| compound | theory | remark | result | measured |
|---|---|---|---|---|
| Co on GaAs (100) | r2SCAN with HSE06 band edges | this method failed a lab check: a barrier's change between two contacts on one III–V crystal; this method failed a lab check: a barrier's change between two nitrides or other such compounds on Si or Ge | Schottky barrier height for electrons 0.675 eV; Schottky barrier height for holes 0.551 eV | Co on GaAs: Schottky barrier for electrons 0.86 eV (300 K, n-type, highest reported value), Schottky barrier for holes 0.61 eV (p-type, I-V) |
| Sr3P2O8 (01-12)/rhombohedral GeTe (11-20) | r2SCAN+rVV10 | - | interfacial work of separation 0.452 J m-2; shortest interatomic distance across the interface 1.93 Å; interface dipole potential -1.12 eV | - |
| ZnSe2 (100)/cubic PbTiO3 (100) junction | r2SCAN+rVV10 with HSE06 band edges | - | valence band offset (film relative to the substrate) 0.837 eV; conduction band offset (film relative to the substrate) -0.217 eV | - |
| Co2FeAl (100)/BaNb4O6 (001) | r2SCAN+rVV10 | - | interfacial work of separation 3.26 J m-2; shortest interatomic distance across the interface 1.94 Å; contact potential difference Φ(film) − Φ(substrate) 1.08 eV | - |